First-principles data

- RbSbS2 (space group C2/c, #15): r2SCAN+rVV10 net moment 0.00 μB/atom
- BiIn3S6 (space group C2/m, #12): r2SCAN+rVV10 net moment 0.00 μB/atom
- Mg3BeGa5 (space group Pnma, #62): DFT-r2SCAN net moment 0.00 μB/atom
- Na3SbO (space group Cm, #8): r2SCAN+rVV10 net moment 0.00 μB/atom
- TaGaAs (space group P4/nmm, #129): DFT-PBEsol net moment 0.00 μB/atom
- Cd3Te2S (space group P3m1, #156): DFT-r2SCAN net moment 0.00 μB/atom
- LiCu4Mg9BeAl5Te20 (space group I-4, #82): r2SCAN+rVV10 net moment 0.00 μB/atom
- TiO2 (space group Pm-3m, #221): DFT-r2SCAN net moment 0.00 μB/atom
- PbSi2O5 (space group Pnna, #52): DFT-HSE06 net moment 0.00 μB/atom
- Y10O9(O2)6 (space group P1, #1): r2SCAN+rVV10 net moment 0.00 μB/atom
- Mg2NiW2TeO12 (space group P2/c, #13): DFT-HSE06 net moment 0.00 μB/atom
- stannite-type Ag2ZnGeSe4: r2SCAN+rVV10 net moment 0.00 μB/atom
- Sc15Zr21B4C36 (space group P4mm, #99): DFT-r2SCAN net moment 0.00 μB/atom
- Ga3O4F (space group C2/m, #12): rev-vdW-DF2 net moment 0.00 μB/atom
- MgHf12N6S12 (space group P-31m, #162): DFT-r2SCAN net moment 0.00 μB/atom
- Hf4C3N (space group R-3m, #166): DFT-r2SCAN net moment 0.00 μB/atom
- ZrSn2 (space group Cmcm, #63): DFT-r2SCAN net moment 0.00 μB/atom
- Ba2YO3 (space group I4mm, #107): r2SCAN+rVV10 (remark: the magnetic order is undecided) net moment 0.17 μB/atom
- Ni6PtSb (space group Fm-3m): DFT-r2SCAN net moment 0.46 μB/atom
- U2ZrO4Cl8 (space group P-1, #2): DFT-r2SCAN net moment 0.00 μB/atom
- ordered Mg0.5Zn0.5Te (space group I-42d, #122): HSE06+D3 net moment 0.00 μB/atom
- AlSbSi2As8Te6 (space group R3): r2SCAN+rVV10 net moment 0.00 μB/atom
- Ca2YAgAsBr5 (space group P-3m1, #164): r2SCAN+rVV10 net moment 0.00 μB/atom
- Sr4GaSn11O16 (space group P1): DFT-HSE06 (remark: the magnetic order is undecided) net moment 0.03 μB/atom